HSE gives W₂Mo₅Nb [P-4m2] an average DOS within approximately ±0.4 eV of the Fermi level of 0.402 states/eV per atom and a maximum phonon frequency at Γ (simulation cell) of 303.0 cm^-1.

r2SCAN-L predicts that B7AlN4P4 [P3m1] has an average DOS within approximately ±0.4 eV of the Fermi level of 0.024 states/eV per atom.

HSE predicts that FeRu₂Nb [I4/mmm] (remark: doubtful: the average over energy may be far from the value at the Fermi level itself, and can even change the other way) has an average DOS within approximately ±0.4 eV of the Fermi level of 0.181 states/eV per atom.

r²SCAN gives Sn₄Ge₇Si [P3m1] ((0001) biaxial strain, ε∥ = -3%, ε⊥ = 0) (remark: doubtful) an average DOS within approximately ±0.4 eV of the Fermi level of 0.155 states/eV per atom and a strain-induced change in total energy of 22.24 meV/atom.

r2SCAN+SOC predicts that Nb3Ge2Sn [P3m1] has an average DOS within approximately ±0.4 eV of the Fermi level of 0.807 states/eV per atom.

HSE predicts that Cu₃Ni₂Zr [Cmmm] has an average DOS within approximately ±0.4 eV of the Fermi level of 0.427 states/eV per atom.

GGA-PBEsol predicts that Cd₄Ca₄Si₃Ge [I4mm] (remark: doubtful) has an average DOS within approximately ±0.4 eV of the Fermi level of 0.264 states/eV per atom.

HSE predicts that SnAg₂Pd₃ [P2/m] has an average DOS within approximately ±0.4 eV of the Fermi level of 0.243 states/eV per atom.

vdW-DF2 gives TiZrTa₂Si₂ [C2/m] an average DOS within approximately ±0.4 eV of the Fermi level of 0.679 states/eV per atom.

GGA-PBEsol gives Ru₂CaS₅O [Cm] an average DOS within approximately ±0.4 eV of the Fermi level of 0.450 states/eV per atom and a maximum phonon frequency at Γ (simulation cell) of 497.0 cm^-1.

r2SCAN+D3(BJ) predicts that Pt₂TaSeS₄Te [Cm] has an average DOS within approximately ±0.4 eV of the Fermi level of 0.229 states/eV per atom, a maximum phonon frequency at Γ (simulation cell) of 390.2 cm^-1 and a ΔH_mix relative to TaPt₂Se₅Te (Cm) and TaPt₂S₅Te (Cm) of -18.01 meV/atom.

LDA gives Fe₆BGe₂ [P-62m] an average DOS within approximately ±0.4 eV of the Fermi level of 0.826 states/eV per atom, a spin polarization P close to the Fermi level of -45.66 % and a maximum spin magnetic moment on a single atom of 2.196 μB.

GGA-PBEsol predicts that Fe6Al3VSi2 [Cmmm] has an average DOS within approximately ±0.4 eV of the Fermi level of 0.743 states/eV per atom.

r²SCAN predicts that HfZr2As4 [I-42d] has an average DOS within approximately ±0.4 eV of the Fermi level of 0.194 states/eV per atom, a maximum phonon frequency at Γ (simulation cell) of 218.5 cm^-1 and a ΔH_mix relative to Hf₃As₄ (I-43d) and Zr₃As₄ (I-43d) of -0.554 meV/atom.

LDA predicts that GaAgSc [Imm2] has an average DOS within approximately ±0.4 eV of the Fermi level of 0.574 states/eV per atom.

GGA-PBEsol predicts that Sc₃SiO [Pm-3m] has an average DOS within approximately ±0.4 eV of the Fermi level of 0.851 states/eV per atom and a maximum phonon frequency at Γ (simulation cell) of 543.0 cm^-1.